DFT results

crystal  symmetry  system  functional  remark  nearest-neighbour distance d_NN of In (neighbour: O), charge +3 [Å]  displacement of In from the lattice site in charge state +3 [Å]
HfZrO4  P-1, no. 2  indium atom occupying a hafnium lattice site, ordered phase of the alloy  HSE06  this charge state isn't settled  2.07  0.26